crystal & symmetry & functional & result \\
\hline
TaNb$_{2}$Ir & P4$_{2}$/mmc & r²SCAN & N_5d(E$_{F}$) of Ta in states/(eV·Ta atom) 0.37; N_4d(E$_{F}$) of Nb in states/(eV·Nb atom) 0.50; N_5d(E$_{F}$) of Ir in states/(eV·Ir atom) 0.28 \\
Ca$_{3}$Pd$_{3}$Sn$_{8}$ & C2/m & r²SCAN & N_3d(E$_{F}$) of Ca in states/(eV·Ca atom) 0.30; N_4d(E$_{F}$) of Pd in states/(eV·Pd atom) 0.25; N_5s(E$_{F}$) of Sn in states/(eV·Sn atom) 0.096; N_5p(E$_{F}$) of Sn in states/(eV·Sn atom) 0.38 \\